Relaxed structures from a DFT study of a neutral S atom on Si's site in H-covered Si(001)-2×1, strained by +1.5% in its plane

They can include metastable forms and reference structures, such as a clean host or a free molecule. Learned potentials proposed many of the starting structures, and made any amorphous part.

A slab (H47SSi223, net moment 1 μB), relaxed in r2SCAN+rVV10 with the first 64 atoms held:
271
Lattice="15.6054 0 0 0 15.6054 0 0 0 32.5" pbc="T T F"
H 1.144 1.951 6
H 2.758 1.951 6
H 5.045 1.951 6
H 6.659 1.951 6
H 8.946 1.951 6
H 10.56 1.951 6
H 12.848 1.951 6
H 14.462 1.951 6
H 1.144 5.852 6
H 2.758 5.852 6
H 5.045 5.852 6
H 6.659 5.852 6
H 8.946 5.852 6
H 10.56 5.852 6
H 12.848 5.852 6
H 14.462 5.852 6
H 1.144 9.753 6
H 2.758 9.753 6
H 5.045 9.753 6
H 6.659 9.753 6
H 8.946 9.753 6
H 10.56 9.753 6
H 12.848 9.753 6
H 14.462 9.753 6
H 1.144 13.655 6
H 2.758 13.655 6
H 5.045 13.655 6
H 6.659 13.655 6
H 8.946 13.655 6
H 10.56 13.655 6
H 12.848 13.655 6
H 14.462 13.655 6
Si 0 1.951 6.955
Si 3.901 1.951 6.955
Si 7.803 1.951 6.955
Si 11.704 1.951 6.955
Si 0 5.852 6.955
Si 3.901 5.852 6.955
Si 7.803 5.852 6.955
Si 11.704 5.852 6.955
Si 0 9.753 6.955
Si 3.901 9.753 6.955
Si 7.803 9.753 6.955
Si 11.704 9.753 6.955
Si 0 13.655 6.955
Si 3.901 13.655 6.955
Si 7.803 13.655 6.955
Si 11.704 13.655 6.955
Si 0 0 8.3
Si 3.901 0 8.3
Si 7.803 0 8.3
Si 11.704 0 8.3
Si 0 3.901 8.3
Si 3.901 3.901 8.3
Si 7.803 3.901 8.3
Si 11.704 3.901 8.3
Si 0 7.803 8.3
Si 3.901 7.803 8.3
Si 7.803 7.803 8.3
Si 11.704 7.803 8.3
Si 0 11.704 8.3
Si 3.901 11.704 8.3
Si 7.803 11.704 8.3
Si 11.704 11.704 8.3
Si 1.951 0 9.638
Si 5.852 0 9.646
Si 9.753 0 9.639
Si 13.655 0 9.646
Si 1.951 3.902 9.638
Si 5.852 3.901 9.646
Si 9.753 3.901 9.639
Si 13.655 3.901 9.646
Si 1.951 7.803 9.639
Si 5.852 7.803 9.646
Si 9.753 7.803 9.639
Si 13.655 7.803 9.646
Si 1.951 11.704 9.638
Si 5.852 11.704 9.646
Si 9.753 11.704 9.639
Si 13.655 11.704 9.646
Si 1.951 1.951 10.978
Si 5.851 1.95 10.992
Si 9.753 1.95 10.98
Si 13.655 1.95 10.992
Si 1.951 5.852 10.979
Si 5.852 5.852 10.992
Si 9.753 5.852 10.98
Si 13.655 5.852 10.992
Si 1.951 9.753 10.979
Si 5.852 9.753 10.992
Si 9.753 9.753 10.98
Si 13.655 9.754 10.992
Si 1.951 13.654 10.978
Si 5.851 13.655 10.992
Si 9.753 13.655 10.98
Si 13.655 13.655 10.992
Si 7.81 1.95 12.329
Si 0.009 1.95 12.328
Si 3.893 1.95 12.329
Si 11.697 1.95 12.329
Si 0.008 5.852 12.329
Si 3.893 5.852 12.329
Si 7.81 5.852 12.329
Si 11.697 5.852 12.329
Si 0.008 9.753 12.329
Si 3.893 9.754 12.329
Si 7.81 9.753 12.329
Si 11.697 9.754 12.329
Si 0.009 13.655 12.328
Si 3.892 13.655 12.329
Si 7.81 13.655 12.329
Si 11.697 13.655 12.329
Si 0.015 0 13.671
Si 3.888 0 13.673
Si 7.813 0 13.673
Si 11.694 0 13.673
Si 0.012 3.9 13.672
Si 3.889 3.901 13.672
Si 7.813 3.9 13.673
Si 11.694 3.901 13.673
Si 0.012 7.802 13.672
Si 3.889 7.803 13.673
Si 7.813 7.802 13.673
Si 11.694 7.803 13.672
Si 0.012 11.705 13.672
Si 3.889 11.705 13.672
Si 7.813 11.704 13.673
Si 11.694 11.705 13.673
Si 1.951 0 15.046
Si 5.848 0 14.991
Si 9.753 0 15.04
Si 13.659 0 14.988
Si 1.95 3.901 15.042
Si 5.85 3.9 14.991
Si 9.753 3.9 15.039
Si 13.656 3.899 14.991
Si 1.95 7.803 15.042
Si 5.85 7.803 14.991
Si 9.754 7.803 15.039
Si 13.656 7.803 14.991
Si 1.95 11.705 15.041
Si 5.85 11.705 14.992
Si 9.753 11.705 15.039
Si 13.656 11.706 14.991
Si 5.848 1.949 16.325
Si 13.659 1.948 16.323
Si 5.849 5.851 16.323
Si 13.658 5.85 16.323
Si 5.849 9.754 16.324
Si 13.658 9.755 16.323
Si 5.848 13.656 16.325
Si 13.659 13.657 16.323
Si 9.753 1.95 16.394
Si 1.952 1.953 16.4
Si 1.95 5.851 16.395
Si 9.754 5.851 16.391
Si 1.95 9.754 16.395
Si 9.754 9.754 16.391
Si 1.951 13.653 16.399
Si 9.753 13.655 16.394
Si 7.762 1.946 17.699
Si 11.745 1.943 17.697
Si 3.939 1.953 17.71
Si 15.568 1.952 17.708
Si 7.765 5.849 17.696
Si 11.743 5.848 17.696
Si 3.936 5.851 17.703
Si 15.569 5.851 17.704
Si 3.936 9.755 17.703
Si 7.764 9.757 17.696
Si 11.743 9.758 17.696
Si 15.568 9.754 17.705
Si 3.939 13.654 17.709
Si 7.763 13.659 17.699
Si 11.745 13.662 17.698
Si 15.568 13.653 17.708
Si 7.751 0 19.049
Si 7.747 3.898 19.037
Si 11.765 3.893 19.034
Si 3.945 7.803 19.043
Si 7.749 7.803 19.031
Si 11.761 7.803 19.029
Si 15.556 7.803 19.048
Si 7.746 11.707 19.037
Si 11.764 11.712 19.035
Si 3.951 0 19.051
Si 11.752 0 19.05
Si 15.554 0 19.05
Si 3.954 3.906 19.055
Si 15.553 3.904 19.053
Si 3.952 11.7 19.055
Si 15.553 11.701 19.054
Si 9.754 3.871 20.25
Si 9.758 7.803 20.248
Si 1.949 0 20.284
Si 9.75 -0.001 20.287
Si 1.95 3.902 20.286
Si 1.95 7.803 20.285
Si 1.949 11.704 20.286
Si 9.753 11.732 20.251
Si 5.851 0 20.495
Si 13.652 0 20.496
Si 5.864 3.906 20.502
Si 13.65 3.9 20.498
Si 5.849 7.803 20.478
Si 13.649 7.803 20.488
Si 5.863 11.7 20.501
Si 13.649 11.704 20.499
Si 9.771 5.83 21.502
Si 9.767 9.774 21.506
Si 9.75 1.948 21.582
Si 1.949 1.951 21.587
Si 1.951 5.853 21.587
Si 1.949 9.753 21.587
Si 1.949 13.655 21.587
Si 9.749 13.655 21.582
Si 13.65 1.95 21.881
Si 5.853 1.952 21.88
Si 5.852 5.871 21.879
Si 13.648 5.861 21.878
Si 5.849 9.736 21.877
Si 13.645 9.743 21.88
Si 5.853 13.653 21.88
Si 13.65 13.655 21.882
Si 7.98 5.803 22.992
Si 11.54 5.824 23.047
Si 7.973 9.807 22.992
Si 11.573 1.945 23.08
Si 0.121 1.95 23.083
Si 3.777 1.95 23.082
Si 7.926 1.953 23.078
Si 0.12 5.853 23.085
Si 3.777 5.855 23.092
Si 0.119 9.752 23.086
Si 3.776 9.75 23.091
Si 11.537 9.778 23.05
Si 0.121 13.655 23.083
Si 3.777 13.655 23.082
Si 7.925 13.654 23.078
Si 11.572 13.659 23.08
S 8.534 7.794 24.101
Si 10.829 7.798 24.139
Si 0.744 0 24.281
Si 3.156 0 24.28
Si 8.544 0.001 24.267
Si 10.949 -0.001 24.273
Si 0.743 3.901 24.28
Si 3.156 3.899 24.281
Si 8.547 3.906 24.27
Si 10.945 3.892 24.269
Si 0.74 7.803 24.284
Si 3.151 7.803 24.289
Si 0.742 11.705 24.28
Si 3.156 11.706 24.281
Si 8.544 11.701 24.271
Si 10.943 11.712 24.27
H 11.076 7.798 25.608
H 0.228 0 25.683
H 3.672 0 25.682
H 8.02 0.001 25.666
H 11.473 -0.001 25.672
H 0.229 3.903 25.682
H 3.67 3.9 25.684
H 11.478 3.93 25.663
H 7.992 3.952 25.655
H 0.222 7.802 25.685
H 3.665 7.803 25.691
H 0.229 11.702 25.682
H 3.669 11.704 25.684
H 7.989 11.657 25.655
H 11.476 11.676 25.664
